Computed values

trigonal In₃BiTe₂ in #156; r2SCAN+rVV10; shear modulus 14 GPa; Young's modulus 35 GPa
monoclinic V₁₂NiCa₃O₃₂ in #12; r2SCAN+U; shear modulus 43 GPa; Young's modulus 109 GPa
monoclinic Ir₆Ba₇O₁₉ in #12; r2SCAN; shear modulus 48 GPa; Young's modulus 125 GPa
tetragonal Co₃P (tricobalt phosphide) in #82; r2SCAN; shear modulus 77 GPa; Young's modulus 206 GPa